compound	symmetry	theory	result
orthorhombic VMg$_3$N$_3$	Cmcm	r2SCAN	electron density of states mass 0.96 m_e; effective density of conduction states at 300 K 2.3e+19 per cm³; distance to the next conduction band 0.00 eV; hole mass 0.41 m_e; hole density of states mass 6.6 m_e; effective density of valence states at 300 K 4.3e+20 per cm³
monoclinic C$_{10}$H$_{19}$N$_2$O$_4$P	P2$_1$	r2SCAN+rVV10	electron density of states mass 16 m_e; effective density of conduction states at 300 K 1.7e+21 per cm³; distance to the next conduction band 0.00 eV; hole mass 20 m_e; hole density of states mass 14 m_e; effective density of valence states at 300 K 1.3e+21 per cm³
tetragonal Be$_2$BaN$_2$	I4/mcm	r2SCAN	electron density of states mass 0.78 m_e; effective density of conduction states at 300 K 1.7e+19 per cm³; distance to the next conduction band 0.98 eV; hole mass 2.2 m_e; hole density of states mass 8.4 m_e; effective density of valence states at 300 K 6.1e+20 per cm³
CsRbAu2ZrTe4	P2	r2SCAN+rVV10	electron density of states mass 0.77 m_e; effective density of conduction states at 300 K 1.7e+19 per cm³; distance to the next conduction band 0.57 eV; hole mass 0.89 m_e; hole density of states mass 1.1 m_e; effective density of valence states at 300 K 3e+19 per cm³
ErWO4Cl	C2/m	r2SCAN	electron density of states mass 1.4 m_e; effective density of conduction states at 300 K 4.1e+19 per cm³; distance to the next conduction band 0.44 eV; hole mass 1.7 m_e; hole density of states mass 9.4 m_e; effective density of valence states at 300 K 7.3e+20 per cm³
rhombohedral U$_3$RaK$_4$O$_{12}$	R-3m	r2SCAN	electron density of states mass 19 m_e; effective density of conduction states at 300 K 2.1e+21 per cm³; distance to the next conduction band 0.00 eV; hole mass 3.7 m_e; hole density of states mass 5.3 m_e; effective density of valence states at 300 K 3.1e+20 per cm³
monoclinic C$_{16}$H$_{15}$BrN$_2$O$_2$	Cc	r2SCAN+rVV10	electron density of states mass 3.2 m_e; effective density of conduction states at 300 K 1.5e+20 per cm³; distance to the next conduction band 0.21 eV; hole mass 2.5 m_e; hole density of states mass 3.6 m_e; effective density of valence states at 300 K 1.7e+20 per cm³
orthorhombic VNiZnO$_4$	C222$_1$	r2SCAN+U	electron density of states mass 20 m_e; effective density of conduction states at 300 K 2.3e+21 per cm³; distance to the next conduction band of its spin 0.00 eV; hole mass 12 m_e; hole density of states mass 9.7 m_e; effective density of valence states at 300 K 7.6e+20 per cm³
tetragonal CuRa$_2$PoO$_6$	I4/mmm	r2SCAN	electron density of states mass 0.67 m_e; effective density of conduction states at 300 K 1.4e+19 per cm³; distance to the next conduction band of its spin 0.86 eV; hole mass 1.3 m_e; hole density of states mass 2.1 m_e; effective density of valence states at 300 K 7.6e+19 per cm³
monoclinic C$_7$H$_{12}$CuN$_5$S$_3$	P2$_1$/m	r2SCAN+rVV10	electron density of states mass 3.6 m_e; effective density of conduction states at 300 K 1.7e+20 per cm³; distance to the next conduction band 0.00 eV; hole mass 16 m_e; hole density of states mass 13 m_e; effective density of valence states at 300 K 1.1e+21 per cm³
SeS	P212121	r2SCAN+rVV10	electron density of states mass 2.0 m_e; effective density of conduction states at 300 K 6.9e+19 per cm³; distance to the next conduction band 0.01 eV; hole mass 1.5 m_e; hole density of states mass 3.2 m_e; effective density of valence states at 300 K 1.4e+20 per cm³
orthorhombic YBO$_3$	Pnma	r2SCAN	electron density of states mass 0.70 m_e; effective density of conduction states at 300 K 1.5e+19 per cm³; distance to the next conduction band 0.03 eV; hole mass 1.8 m_e; hole density of states mass 2.2 m_e; effective density of valence states at 300 K 8.2e+19 per cm³
K2WBr4F2	C2/m	r2SCAN+U+rVV10	electron density of states mass 15 m_e; effective density of conduction states at 300 K 1.5e+21 per cm³; distance to the next conduction band of its spin 0.98 eV; hole mass 5.5 m_e; hole density of states mass 5.1 m_e; effective density of valence states at 300 K 2.9e+20 per cm³
monoclinic WAc$_2$N$_4$	C2/m	r2SCAN	electron density of states mass 0.50 m_e; effective density of conduction states at 300 K 8.9e+18 per cm³; distance to the next conduction band 0.79 eV; hole mass 1.6 m_e; hole density of states mass 2.5 m_e; effective density of valence states at 300 K 9.9e+19 per cm³
triclinic C$_{18}$H$_{14}$BrN$_3$O$_2$	P-1	r2SCAN+rVV10	electron density of states mass 8.5 m_e; effective density of conduction states at 300 K 6.3e+20 per cm³; distance to the next conduction band 0.03 eV; hole mass 3.4 m_e; hole density of states mass 5.5 m_e; effective density of valence states at 300 K 3.2e+20 per cm³
hexagonal ordered W$_{0.5}$Mo$_{0.5}$SeS	P-6m2	r2SCAN+rVV10	electron density of states mass 2.0 m_e; effective density of conduction states at 300 K 6.9e+19 per cm³; distance to the next conduction band 1.30 eV; hole mass 0.81 m_e; hole density of states mass 0.87 m_e; effective density of valence states at 300 K 2e+19 per cm³
triclinic C$_{10}$H$_{11}$FeN$_4$O$_3$S	P-1	r2SCAN+rVV10	electron density of states mass 14 m_e; effective density of conduction states at 300 K 1.4e+21 per cm³; distance to the next conduction band of its spin 0.27 eV; hole mass 19 m_e; hole density of states mass 11 m_e; effective density of valence states at 300 K 9.1e+20 per cm³
rhombohedral CdCsAsO$_4$	R-3	r2SCAN	electron density of states mass 0.45 m_e; effective density of conduction states at 300 K 7.6e+18 per cm³; distance to the next conduction band 2.25 eV; hole mass 8.3 m_e; hole density of states mass 9.8 m_e; effective density of valence states at 300 K 7.7e+20 per cm³
monoclinic CdLiKS$_2$	C2/m	r2SCAN+rVV10	electron density of states mass 0.31 m_e; effective density of conduction states at 300 K 4.3e+18 per cm³; distance to the next conduction band 1.49 eV; hole mass 1.4 m_e; hole density of states mass 2.6 m_e; effective density of valence states at 300 K 1.1e+20 per cm³
Cs2RbNp3O12	R-3m	r2SCAN	electron density of states mass 19 m_e; effective density of conduction states at 300 K 2.1e+21 per cm³; distance to the next conduction band 0.01 eV; hole mass 5.3 m_e; hole density of states mass 4.8 m_e; effective density of valence states at 300 K 2.7e+20 per cm³
ZnAuF6	R-3	r2SCAN	electron density of states mass 5.5 m_e; effective density of conduction states at 300 K 3.2e+20 per cm³; distance to the next conduction band of its spin 0.23 eV; hole mass 3.8 m_e; hole density of states mass 3.6 m_e; effective density of valence states at 300 K 1.7e+20 per cm³
cubic HoBa$_2$SbO$_6$	Fm-3m	r2SCAN	electron density of states mass 0.40 m_e; effective density of conduction states at 300 K 6.3e+18 per cm³; distance to the next conduction band 0.63 eV; hole mass 2.2 m_e; hole density of states mass 7.2 m_e; effective density of valence states at 300 K 4.9e+20 per cm³
monoclinic MnLaTeO$_6$	C2/c	r2SCAN+U	electron density of states mass 2.0 m_e; effective density of conduction states at 300 K 7.3e+19 per cm³; distance to the next conduction band of its spin 0.00 eV; distance to the conduction bottom of the other spin 1.03 eV; hole mass 3.8 m_e; hole density of states mass 2.6 m_e
Tm2Mn2O7	Fd-3m	r2SCAN+U	electron density of states mass 1.0 m_e; effective density of conduction states at 300 K 2.6e+19 per cm³; distance to the next conduction band of its spin 0.00 eV; distance to the conduction bottom of the other spin 1.22 eV; hole mass 1.6 m_e; hole density of states mass 4.1 m_e